Computed values

r²SCAN+rVV10//rev-vdW-DF2 predicts that CH3CHCH2/Ir(100) (remark: the same calculation in rev-vdW-DF2 missed its lab check on binding energies) has a harmonic free energy of adsorption at 10 Pa (200 °C) of -0.65 eV, a harmonic free energy of adsorption at 10 Pa (300 °C) of -0.38 eV and a harmonic free energy of adsorption at 10 Pa (400 °C) of -0.12 eV.
r²SCAN+rVV10//rev-vdW-DF2 gives SiClI3/CoSi2(110) with mixed Co/Si termination (remark: the same calculation in rev-vdW-DF2 missed its lab check on binding energies) a harmonic free energy of adsorption at 10 Pa (200 °C) of 0.10 eV, a harmonic free energy of adsorption at 10 Pa (300 °C) of 0.37 eV and a harmonic free energy of adsorption at 10 Pa (400 °C) of 0.63 eV.
rev-vdW-DF2 gives cyclo[CH2CH2CH2CH2CH2] adsorbed on Al/Cu-terminated η2-CuAl(001) (axes b < c < a) (remark: this method missed its lab check on binding energies) a harmonic free energy of adsorption at 10 Pa (200 °C) of 0.71 eV, a harmonic free energy of adsorption at 10 Pa (300 °C) of 0.93 eV and a harmonic free energy of adsorption at 10 Pa (400 °C) of 1.15 eV.
r²SCAN+rVV10//rev-vdW-DF2 gives RuH2(PF3)4/RuAl(110) with mixed Al/Ru termination (remark: the same calculation in rev-vdW-DF2 missed its lab check on binding energies; a pose with a barely broken bond is lower; some starts fell apart, so it may be short-lived; the slab's lower magnetic state isn't used) a harmonic free energy of adsorption at 10 Pa (200 °C) of -0.09 eV, a harmonic free energy of adsorption at 10 Pa (300 °C) of 0.21 eV and a harmonic free energy of adsorption at 10 Pa (400 °C) of 0.50 eV.
optB88-vdW//rev-vdW-DF2 predicts that CH3N(CH3)CH2CHCH2 on Al-terminated Ni2Al3(10-11) (remark: the same calculation in rev-vdW-DF2 missed its lab check on binding energies) has a harmonic free energy of adsorption at 10 Pa (200 °C) of -1.14 eV, a harmonic free energy of adsorption at 10 Pa (300 °C) of -0.82 eV and a harmonic free energy of adsorption at 10 Pa (400 °C) of -0.51 eV.
rev-vdW-DF2 gives Al(CH3CH(CH2)CH3)Cl2(ads) on NiAl(100) with outermost Al layer (remark: this method missed its lab check on binding energies) a harmonic free energy of adsorption at 10 Pa (200 °C) of -1.30 eV, a harmonic free energy of adsorption at 10 Pa (300 °C) of -1.02 eV and a harmonic free energy of adsorption at 10 Pa (400 °C) of -0.74 eV.
r²SCAN+rVV10//rev-vdW-DF2 predicts that SiHI3 adsorbed on the (131) surface of C54-phase TiSi2 with mixed Si/Ti termination (lattice parameters a < b < c) (remark: the same calculation in rev-vdW-DF2 missed its lab check on binding energies; some starts fell apart, so it may be short-lived) has a harmonic free energy of adsorption at 10 Pa (200 °C) of -1.52 eV, a harmonic free energy of adsorption at 10 Pa (300 °C) of -1.26 eV and a harmonic free energy of adsorption at 10 Pa (400 °C) of -1.01 eV.
RPBE//rev-vdW-DF2 gives Al(N(CH3)2)I2 adsorbed on Al/Cu-terminated θ-CuAl2(101) (remark: the same calculation in rev-vdW-DF2 missed its lab check on binding energies) a harmonic free energy of adsorption at 10 Pa (200 °C) of 0.52 eV, a harmonic free energy of adsorption at 10 Pa (300 °C) of 0.81 eV and a harmonic free energy of adsorption at 10 Pa (400 °C) of 1.10 eV.
RPBE//rev-vdW-DF2 gives BH2N(C(CH3)(NCH3))(CH3) adsorbed on Ru(0001) (remark: the same calculation in rev-vdW-DF2 missed its lab check on binding energies; a lower, chelated state may have been missed) a harmonic free energy of adsorption at 10 Pa (200 °C) of 0.21 eV.
optB88-vdW//rev-vdW-DF2 predicts that CO adsorbed on Si/Ti-terminated Ti5Si3(0001) (remark: the same calculation in rev-vdW-DF2 missed its lab check on binding energies; the program warned about an electronic state) has a harmonic free energy of adsorption at 10 Pa (200 °C) of -1.31 eV, a harmonic free energy of adsorption at 10 Pa (300 °C) of -1.06 eV and a harmonic free energy of adsorption at 10 Pa (400 °C) of -0.81 eV.
r²SCAN+rVV10//rev-vdW-DF2 predicts that cyclo[CH(SiI3)CHCHCHCH] species on Si-terminated ZrSi2(021) (indexed in the c < a < b cell) (remark: the same calculation in rev-vdW-DF2 missed its lab check on binding energies) has a harmonic free energy of adsorption at 10 Pa (200 °C) of -0.31 eV, a harmonic free energy of adsorption at 10 Pa (300 °C) of 0.02 eV and a harmonic free energy of adsorption at 10 Pa (400 °C) of 0.34 eV.
rev-vdW-DF2 predicts that CHD* on Rh(100) (chd: 1,3-cyclohexadiene) (remark: this method missed its lab check on binding energies) has a harmonic free energy of adsorption at 10 Pa (200 °C) of -1.35 eV, a harmonic free energy of adsorption at 10 Pa (300 °C) of -1.06 eV and a harmonic free energy of adsorption at 10 Pa (400 °C) of -0.78 eV.
r²SCAN+rVV10//rev-vdW-DF2 predicts that CH3CHNH adsorbed on Pt(111) (remark: the same calculation in rev-vdW-DF2 missed its lab check on binding energies) has a harmonic free energy of adsorption at 10 Pa (200 °C) of -0.44 eV, a harmonic free energy of adsorption at 10 Pa (300 °C) of -0.15 eV and a harmonic free energy of adsorption at 10 Pa (400 °C) of 0.13 eV.
r²SCAN+rVV10//rev-vdW-DF2 gives MoOBr3 on Si-terminated Mo5Si3(110) (remark: the same calculation in rev-vdW-DF2 missed its lab check on binding energies) a harmonic free energy of adsorption at 10 Pa (200 °C) of -2.22 eV, a harmonic free energy of adsorption at 10 Pa (300 °C) of -1.90 eV and a harmonic free energy of adsorption at 10 Pa (400 °C) of -1.58 eV.
r²SCAN+rVV10//rev-vdW-DF2 predicts that HfCp2Cl2 adsorbed on Si-terminated HfSi(210) (axes b < c < a) (remark: the same calculation in rev-vdW-DF2 missed its lab check on binding energies) has a harmonic free energy of adsorption at 10 Pa (200 °C) of -0.67 eV, a harmonic free energy of adsorption at 10 Pa (300 °C) of -0.38 eV and a harmonic free energy of adsorption at 10 Pa (400 °C) of -0.10 eV.
optB88-vdW//rev-vdW-DF2 gives Sc(Me-amd)3 adsorbed on Al/Sc-terminated Al3Sc(111) (Me-amd: N,N'-dimethylacetamidinate) (remark: the same calculation in rev-vdW-DF2 missed its lab check on binding energies) a harmonic free energy of adsorption at 10 Pa (300 °C) of -0.56 eV and a harmonic free energy of adsorption at 10 Pa (400 °C) of -0.19 eV.